Computed values

According to DFT (r2SCAN), Au_Zn in ordered Cd0.75Zn0.25O [Pmn21] (substituted fraction x = 1/4) has a net spin magnetisation per cell of 0.959 Bohr magnetons and a maximum local spin moment of 0.306 Bohr magnetons.
At the DFT-PBEsol level, the Mg-Au-Zn compound Mg6AuZn [I4/mmm] (remark: without LO-TO splitting) shows a highest phonon wavenumber at q = 0 (without LO–TO splitting) of 246 cm-1.